Simulation summary

Co1 O12 Ti1 V4 (C2, monoclinic) by r2SCAN+U → single-crystal elastic constant C44 42.7 GPa, single-crystal elastic constant C55 33.7 GPa, single-crystal elastic constant C66 46.1 GPa, single-crystal elastic constant C15 -4.2 GPa, single-crystal elastic constant C25 -21.5 GPa, single-crystal elastic constant C35 -18.0 GPa
Nb1 Ni2 Ti2 Zn2 (R-3m, rhombohedral) by DFT (r2SCAN) → CIELAB lightness L* 77, CIELAB red-green coordinate a* 0.00, CIE 1976 b* coordinate -1, chroma (C*ab) 1
Ca2 Ge3 In1 Rh4 (P-4m2, tetragonal) by DFT (r2SCAN) → shear modulus 34.8 GPa, Young's modulus 95.4 GPa, Poisson's ratio ν 0.37, density 7.38 g/cm^3, bulk modulus B 121 GPa, universal elastic anisotropy index 0.38
Mo1 P1 (I41md, tetragonal) by DFT (r2SCAN) → interband ε2 at 0.5 eV 40, interband ε2 at 0.75 eV 35, interband ε2 at 1 eV 15, interband ε2 at 1.25 eV 12, interband ε2 at 1.5 eV 12, interband ε2 at 2 eV 19